Computed values

Task: estimate the HISS+SOC result for GaNi2Ge2(100) surface (Pmmn, No. 59) (d_slab = 4.0 Å).
Answer: D(E) averaged from about 0.2 eV below to about 0.2 eV above E_F 0.355 states/eV per atom

Q: What does DFT (PBEsol) give for In2ZnPd3 (P4/mmm, No. 123)?
A: The D(E) averaged from about 0.2 eV below to about 0.2 eV above E_F is 0.354 states/eV per atom.

Task: estimate the DFT (PBEsol) result for Bi2NiZr4(101) surface (I4/mcm, No. 140) (d_slab = 11.5 Å).
Answer: D(E) averaged from about 0.2 eV below to about 0.2 eV above E_F 1.027 states/eV per atom

Q: What does DFT (PBEsol) give for RhRuHf2 (P4/mmm, No. 123)?
A: The D(E) averaged from about 0.2 eV below to about 0.2 eV above E_F is 0.695 states/eV per atom, the Fermi velocity averaged over the Fermi surface is 4.161 10⁵ m/s, the Voigt–Reuss–Hill shear modulus is 63.22 GPa, the modulus of elasticity (Hill average) is 171.9 GPa, the elastic tensor component C11 is 282.9 GPa and the elastic tensor component C12 is 157.1 GPa.

Q: What does MS-PBEl give for L10 IrV(101) surface (P4/mmm, No. 123) (d_slab = 8.7 Å)?
A: The D(E) averaged from about 0.2 eV below to about 0.2 eV above E_F is 0.832 states/eV per atom.

Q: What does vdW-DF-C09 give for AlGaBa(11-20) surface (P-6m2, No. 187) (d_slab = 13.3 Å)?
A: The D(E) averaged from about 0.2 eV below to about 0.2 eV above E_F is 0.731 states/eV per atom.

Q: What does r2SCAN meta-GGA give for rock salt dysprosium monosulfide (remark: not the ground state)?
A: The D(E) averaged from about 0.2 eV below to about 0.2 eV above E_F is 2.976 states/eV per atom, the Fermi velocity averaged over the Fermi surface is 0.719 10⁵ m/s, the DOS spin polarization near E_F is -91.09 % and the highest spin moment of any atom is 4.327 μ_B.

Q: What does MVS give for the (001) surface of ZrB12 (zirconium dodecaboride) (Fm-3m, No. 225) (d_slab = 7.4 Å)?
A: The D(E) averaged from about 0.2 eV below to about 0.2 eV above E_F is 0.217 states/eV per atom.

Task: estimate the vdW-DF result for the (101) surface of Sc4HfPd5 (P4/mmm) (12.8 Å film).
Answer: D(E) averaged from about 0.2 eV below to about 0.2 eV above E_F 0.790 states/eV per atom

Q: What does TASK give for IrThSi3(100) surface (I4mm, No. 107) (d_slab = 8.5 Å)?
A: The D(E) averaged from about 0.2 eV below to about 0.2 eV above E_F is 0.266 states/eV per atom.

Q: What does HSE06 hybrid DFT give for IrRuLa4(100) surface (Cmmm, No. 65) (d_slab = 4.7 Å) (remark: doubtful)?
A: The D(E) averaged from about 0.2 eV below to about 0.2 eV above E_F is 0.775 states/eV per atom.

Q: What does r2SCAN meta-GGA give for NiPtFeMo (I-4m2, No. 119) (remark: doubtful)?
A: The D(E) averaged from about 0.2 eV below to about 0.2 eV above E_F is 0.772 states/eV per atom, the Fermi velocity averaged over the Fermi surface is 2.811 10⁵ m/s, the DOS spin polarization near E_F is -12.07 % and the highest spin moment of any atom is 2.851 μ_B.

Q: What does r²SCAN+D4 give for BiMg2N (R-3m, No. 166)?
A: The D(E) averaged from about 0.2 eV below to about 0.2 eV above E_F is 0.104 states/eV per atom.

Q: What does HISS give for CuIrRu (P4/nmm, No. 129)?
A: The D(E) averaged from about 0.2 eV below to about 0.2 eV above E_F is 0.509 states/eV per atom.

Q: What does mTASK give for Rh8Ir (I4/mmm, No. 139)?
A: The D(E) averaged from about 0.2 eV below to about 0.2 eV above E_F is 1.119 states/eV per atom.

Q: What does r2SCAN meta-GGA give for the (11-20) surface of HfTaNb (P3m1) (4.7 Å film)?
A: The D(E) averaged from about 0.2 eV below to about 0.2 eV above E_F is 1.242 states/eV per atom.

Task: estimate the r2SCAN meta-GGA result for a free-standing 2D crystal of ReWS4 (Pmmn, No. 59) (2L).
Answer: D(E) averaged from about 0.2 eV below to about 0.2 eV above E_F 0.451 states/eV per atom

Task: estimate the HISS+SOC result for the (100) surface of BaZn2AlGe (I4mm) (6.7 Å film).
Answer: D(E) averaged from about 0.2 eV below to about 0.2 eV above E_F 0.310 states/eV per atom

Q: What does DFT (PBEsol) give for Al3Ag4(100) surface (Immm, No. 71) (d_slab = 4.6 Å) (remark: doubtful)?
A: The D(E) averaged from about 0.2 eV below to about 0.2 eV above E_F is 0.444 states/eV per atom.

Q: What does DFT-LDA give for MoVSi (P-62m, No. 189)?
A: The D(E) averaged from about 0.2 eV below to about 0.2 eV above E_F is 0.517 states/eV per atom.

Q: What does r2SCAN meta-GGA give for ordered Ge0.5Si0.5C(100) surface (Ama2, No. 40) (d_slab = 13.2 Å)?
A: The D(E) averaged from about 0.2 eV below to about 0.2 eV above E_F is 0.222 states/eV per atom.

Task: estimate the r2SCAN meta-GGA result for InPtY2(110) surface (P4/mmm, No. 123) (d_slab = 12.5 Å).
Answer: D(E) averaged from about 0.2 eV below to about 0.2 eV above E_F 0.669 states/eV per atom

Q: What does DFT (PBEsol) give for a (100) film of RuIr2Co (about 8 Å thick ({110} on the underlying tetragonal axes), with Ni for the outermost Ru) (remark: doubtful)?
A: The D(E) averaged from about 0.2 eV below to about 0.2 eV above E_F is 1.445 states/eV per atom, the DOS spin polarization near E_F is -8.59 % and the highest spin moment of any atom is 1.508 μ_B.

Q: What does HSE06 hybrid DFT give for Ga2Ni3Mn(10-10) surface (P-3m1, No. 164) (d_slab = 7.0 Å) (remark: doubtful: the cells may be in different spin or electronic states, so their differences needn't come from the stated change)?
A: The D(E) averaged from about 0.2 eV below to about 0.2 eV above E_F is 0.205 states/eV per atom and the DOS spin polarization near E_F is 22.70 %.

Task: estimate the DFT (PBEsol) result for AuBaO2(11-20) surface (R-3m, No. 166) (d_slab = 6.3 Å).
Answer: D(E) averaged from about 0.2 eV below to about 0.2 eV above E_F 1.632 states/eV per atom

Task: estimate the HSE06 hybrid DFT result for In4Pd5Zr(101) surface (P4/mmm, No. 123) (d_slab = 9.8 Å).
Answer: D(E) averaged from about 0.2 eV below to about 0.2 eV above E_F 0.401 states/eV per atom

Q: What does DFT-LDA give for Co3MnB2 (Fmm2, No. 42)?
A: The D(E) averaged from about 0.2 eV below to about 0.2 eV above E_F is 0.657 states/eV per atom, the DOS spin polarization near E_F is 6.83 % and the highest spin moment of any atom is 2.646 μ_B.

Q: What does DFT (PBEsol) give for RuLaNAs(100) surface (P4/nmm, No. 129) (d_slab = 8.1 Å)?
A: The D(E) averaged from about 0.2 eV below to about 0.2 eV above E_F is 0.358 states/eV per atom.

Task: estimate the HSE06 hybrid DFT result for the (10-10) surface of Fe2PtNi (R-3m) (6.0 Å film).
Answer: D(E) averaged from about 0.2 eV below to about 0.2 eV above E_F 0.291 states/eV per atom, DOS spin polarization near E_F -16.43 % and highest spin moment of any atom 3.451 μ_B

Task: estimate the DFT (PBEsol) result for Co2Mo2W(110) surface (I4mm, No. 107) (d_slab = 8.8 Å).
Answer: D(E) averaged from about 0.2 eV below to about 0.2 eV above E_F 1.062 states/eV per atom, DOS spin polarization near E_F -0.25 % and highest spin moment of any atom 0.449 μ_B

Q: What does vdW-DF3-opt2 give for Al2GaCu8(100) surface (P-1, No. 2) (d_slab = 10.6 Å)?
A: The D(E) averaged from about 0.2 eV below to about 0.2 eV above E_F is 0.336 states/eV per atom.

Q: What does DFT (PBEsol) give for U2PN2 (P-3m1)?
A: The D(E) averaged from about 0.2 eV below to about 0.2 eV above E_F is 1.747 states/eV per atom, the DOS spin polarization near E_F is 37.92 % and the highest spin moment of any atom is 0.505 μ_B.
Experimentally, it has an ordered moment of 1.7 μB (for U, 4.2 K).